## Hf5C4N (R-3m), +2.4% biaxial strain in the (0001) plane
r²SCAN results
strain perpendicular to the (0001) plane: -1.133 %

## TaV2MoCN3 (P3m1), -2.4% biaxial strain in the (0001) plane
GGA-PBE results
strain perpendicular to the (0001) plane: 1.020 %

## MgZn2O3 (P3m1), +0.75% biaxial strain in the (0001) plane
GGA-PBE results
strain perpendicular to the (0001) plane: -0.537 %

## ReSTe (R3m), +2% biaxial strain in the (0001) plane
r²SCAN+D3(BJ) results
strain perpendicular to the (0001) plane: -2.155 %

## Zn6S3SeTe2 (P3m1), -0.8% biaxial strain in the (0001) plane
GGA-PBEsol results
strain perpendicular to the (0001) plane: 0.513 %

## antimony tritelluride (R-3m), -3% biaxial strain in the (0001) plane
PBE+D3(BJ) results
strain perpendicular to the (0001) plane: 3.217 %

## ZrCo6Ge6 (P6/mmm), +3% biaxial strain in the (0001) plane
GGA-PBE results
strain perpendicular to the (0001) plane: -1.571 %

## Mg2AsCl (R3m), -1.5% biaxial strain in the (0001) plane
GGA-PBEsol results
strain perpendicular to the (0001) plane: 2.131 %

## Ga2AlN3 (R3), -1.2% biaxial strain in the (0001) plane
GGA-PBE results
strain perpendicular to the (0001) plane: 0.560 %

## La2Au2SnAs (P-6m2), -1% biaxial strain in the (0001) plane
GGA-PBE results
strain perpendicular to the (0001) plane: 1.523 %

## Sn2GeSi7 (R3m), +1.5% biaxial strain in the (0001) plane
r²SCAN results
strain perpendicular to the (0001) plane: -0.585 %

## Bi2MnFeO6 (R3), -1.5% biaxial strain in the (0001) plane
GGA-PBEsol results
strain perpendicular to the (0001) plane: 1.933 %

## ScNbSe4 (P-6m2), +2.4% biaxial strain in the (0001) plane
PBE+D3(BJ) results
strain perpendicular to the (0001) plane: -2.719 %

## TiTaW2Mo4 (R-3m), +0.5% biaxial strain in the (0001) plane
GGA-PBEsol results
strain perpendicular to the (0001) plane: -0.517 %

## 4H-zinc(II) selenide, +2.4% biaxial strain in the (0001) plane
GGA-PBEsol results
strain perpendicular to the (0001) plane: -1.457 %

## TiVO3 (R-3), -2% biaxial strain in the (0001) plane
GGA-PBE results
remark: not the ground state
strain perpendicular to the (0001) plane: 2.084 %